Calculated properties

r2SCAN predicts that a neutral As-on-P antisite (next to 4 Al) in InAl4P3As2 (space group R3m) (40-atom cell) has a mean outward shift of the defect site's first shell of neighbours of 0.053 Å and a largest shift of a host atom of 0.066 Å.
r2SCAN gives Va_B× in cubic calcium hexaboride (space group Pm-3m) (56-atom cell) a mean outward shift of the defect site's first shell of neighbours of 0.017 Å and a largest shift of a host atom of 0.069 Å.
PBEsol predicts that Va_In× (site 1 of 3) in hexagonal In7Bi (space group P-6m2) (24-atom cell) has a mean outward shift of the defect site's first shell of neighbours of -0.066 Å and a largest shift of a host atom of 0.186 Å.
PBEsol gives a neutral Li-on-Ta antisite (site 2 of 2) in KLiTa2O6 (space group R3) (30-atom cell) a mean outward shift of the defect site's first shell of neighbours of 0.206 Å and a largest shift of a host atom of 0.378 Å.
PBEsol predicts that Va_Nb× in rhombohedral HfNbCN (space group R3m) (28-atom cell) has a mean outward shift of the defect site's first shell of neighbours of 0.071 Å and a largest shift of a host atom of 0.118 Å.
r2SCAN predicts that a neutral Al-on-In antisite (site 1 of 2) in In2AlN3 (space group P3m1) (24-atom cell) has a mean outward shift of the defect site's first shell of neighbours of -0.201 Å and a largest shift of a host atom of 0.248 Å.
PBE gives Va_Cd× (site 2 of 6) in trigonal ordered CdSe0.5Te0.5 (space group P3m1) (36-atom cell) a mean outward shift of the defect site's first shell of neighbours of -0.300 Å and a largest shift of a host atom of 0.305 Å.
PBE predicts that Va_Si× (site 1 of 2) in tetragonal ordered Ge0.5Si2.5N4 (space group I-4) (28-atom cell) has a mean outward shift of the defect site's first shell of neighbours of 0.122 Å and a largest shift of a host atom of 0.198 Å.
PBE predicts that Sb_Ga× in tetragonal GaBSb2 (space group P-4m2) (64-atom cell) has a mean outward shift of the defect site's first shell of neighbours of 0.228 Å and a largest shift of a host atom of 0.229 Å.
PBEsol predicts that a neutral Cd vacancy in HCdOCl (space group P63mc) (32-atom cell) has a mean outward shift of the defect site's first shell of neighbours of 0.299 Å and a largest shift of a host atom of 0.429 Å.
r2SCAN gives Va_Si× (next to 2 Hf, 4 Si and 2 Ti) in orthorhombic ordered Hf0.25Ti0.75Si2 (space group Amm2) (36-atom cell) a mean outward shift of the defect site's first shell of neighbours of -0.002 Å and a largest shift of a host atom of 0.097 Å.
PBEsol gives Sn_Ge× in trigonal Si3GeSn2 (space group P3m1) (24-atom cell) a mean outward shift of the defect site's first shell of neighbours of 0.117 Å and a largest shift of a host atom of 0.154 Å.
PBEsol gives Va_B× (site 2 of 2) in orthorhombic ScTaB4 (space group Pmmm) (24-atom cell) a mean outward shift of the defect site's first shell of neighbours of 0.046 Å and a largest shift of a host atom of 0.071 Å.
PBEsol gives Va_In× (site 2 of 2) in monoclinic In2Ga3AlAs6 (space group Cm) (36-atom cell) a mean outward shift of the defect site's first shell of neighbours of -0.389 Å and a largest shift of a host atom of 0.525 Å.
r²SCAN+D3(BJ) gives a neutral Mo vacancy (next to 3 S and 3 Se) in Mo2SSe3 (space group P3m1) (24-atom cell) a mean outward shift of the defect site's first shell of neighbours of -0.002 Å and a largest shift of a host atom of 0.129 Å.
PBEsol gives Va_C× in rhombohedral Ga13C2 (space group R-3m) (30-atom cell) a mean outward shift of the defect site's first shell of neighbours of -0.259 Å and a largest shift of a host atom of 0.269 Å.
PBE predicts that Va_As× (site 1 of 2) in trigonal GaAl5N4As2 (space group P3m1) (36-atom cell) has a mean outward shift of the defect site's first shell of neighbours of -0.346 Å and a largest shift of a host atom of 0.389 Å.
PBEsol gives Va_N× (next to 6 Zr) in trigonal ordered Hf0.5Zr0.5N (space group P-3m1) (36-atom cell) a mean outward shift of the defect site's first shell of neighbours of 0.063 Å and a largest shift of a host atom of 0.069 Å.
PBE gives a neutral S vacancy (next to 4 Cd) in Cd2HgS3 (space group P3m1) (under -1% of biaxial strain in the (0001) plane ({111} on the underlying cubic axes), 24-atom cell) a mean outward shift of the defect site's first shell of neighbours of -0.290 Å and a largest shift of a host atom of 0.696 Å.
r2SCAN gives Va_Ge× in rhombohedral Si2CGe (space group R3m) (28-atom cell) a mean outward shift of the defect site's first shell of neighbours of -0.370 Å and a largest shift of a host atom of 0.498 Å.
PBEsol gives Va_Hf× in rhombohedral ordered Hf0.5Zr0.5 (space group R-3m) (32-atom cell) a mean outward shift of the defect site's first shell of neighbours of 0.014 Å and a largest shift of a host atom of 0.033 Å.
PBE gives Nb_Ta× in orthorhombic ordered Ta0.5Nb0.5N (space group Amm2) (under +3% of biaxial strain in the (11-20) plane, 32-atom cell) a mean outward shift of the defect site's first shell of neighbours of 0.015 Å and a largest shift of a host atom of 0.020 Å.
PBEsol predicts that Va_N× (next to 2 Al, 3 In and 1 Sc) in monoclinic Sc3In3AlN7 (space group Cm) (28-atom cell) has a mean outward shift of the defect site's first shell of neighbours of 0.032 Å and a largest shift of a host atom of 0.167 Å.
PBEsol predicts that Sn_Si× in orthorhombic ordered Sn0.5Si0.5O2 (space group Cmmm) (under +1.5% of biaxial strain in the (010) plane ({110} on the underlying tetragonal axes), 24-atom cell) has a mean outward shift of the defect site's first shell of neighbours of 0.183 Å and a largest shift of a host atom of 0.216 Å.